Simulation summary

Ta₀.₆Ho₀.₄O₂.₁ deposited on 4H-SiC was studied in DFT-r2SCAN (remark: a learned potential made the glass), where its dielectric layer mass density equals 7.651 g cm⁻³ and its insulator ε∞ equals 3.825. Within r2SCAN with HSE06 band edges, TiSi₂ in contact with Si(111), with interfacial Zn (remark: this method failed its lab check) is found to have an n-type Schottky barrier of 0.63 eV and a p-type Schottky barrier of 0.49 eV. Within r2SCAN with HSE06 band edges, ScRh₃ in contact with InP(001) (remark: this method failed its lab check) is found to have an n-type Schottky barrier of 0.11 eV and a p-type Schottky barrier of 1.23 eV. P-4m2 Ga2AsP(100) [zincblende (110)] on Fd-3m Ge(110) was studied in r2SCAN+rVV10 with HSE06 band edges (remark: not checked against measurements), where its VBO (Ga₂AsP − Ge) equals -0.76 eV and its CBO (Ga₂AsP − Ge) equals 0.33 eV. Within r2SCAN+rVV10, Pt(111) on MoB(110) (α-MoB structure) is found to have a metal–substrate distance of 1.55 Å. 1L GaSe in contact with VN(100) was studied in r2SCAN+rVV10 with HSE06 band edges (remark: this method failed a lab check: a barrier's change between two contacts, against spectra), where its n-type Schottky barrier equals 0.605 eV and its p-type Schottky barrier equals 2.383 eV. Within DFT-r2SCAN, ScAs in contact with GaN(101̄0) is found to have an interfacial energy of 1.30 J m⁻². S_Si substitutional impurity at the TiN(001)∥Si(001) interface (0.67×10¹⁴ cm⁻²) was studied in DFT-r2SCAN (remark: an idealized interface; this method failed its lab check), where its E(impurity at interface) − E(impurity in bulk Si) equals -2.99 eV and its n-SBH shift relative to the undoped interface equals 0.02 eV.